DFT results

DFT-HSE06 gives an O vacancy plus F close to the interface between monoclinic-phase HfO2(001) and amorphous SiO2 (0.7 Å into the monoclinic HfO2 from interface 1) (remark: one site in one model; its rebonding leaves an atom further out short of a bond; this method missed its lab check) a height of the +1/-1 charge-state transition level above the valence band maximum of monoclinic HfO2 of 4.81 eV.